ZnGeP2 (110) (I-42d)/Ga2AsP (112) (P-4m2) [zincblende (110)], lattice match 3 | r2SCAN+rVV10 with dielectric-dependent hybrid r2SCAN band edges (remark: not checked against measurements) | valence band discontinuity ΔE_v (positive if higher in ZnGeP2): -0.16 eV | conduction band discontinuity ΔE_c (positive if higher in ZnGeP2): -0.13 eV
KLaS2 (0001) (R-3m)/Ga2O3 (0001) (R-3c) | r2SCAN+rVV10 with HSE06 band edges | valence band discontinuity ΔE_v (positive if higher in KLaS2): 2.01 eV | conduction band discontinuity ΔE_c (positive if higher in KLaS2): 0.82 eV
Cu2ZnSiTe4 (001) (I-42m)/AlSb (110) (F-43m) | r2SCAN+rVV10 with HSE06 band edges | valence band discontinuity ΔE_v (positive if higher in Cu2ZnSiTe4): 0.10 eV | conduction band discontinuity ΔE_c (positive if higher in Cu2ZnSiTe4): -0.58 eV
Pbam Ca2SnO4(010) on Imma Zn2SnO4(001) [spinel (100)] | r2SCAN+rVV10 with HSE06 band edges | valence band discontinuity ΔE_v (positive if higher in Ca2SnO4): -1.26 eV | conduction band discontinuity ΔE_c (positive if higher in Ca2SnO4): 0.40 eV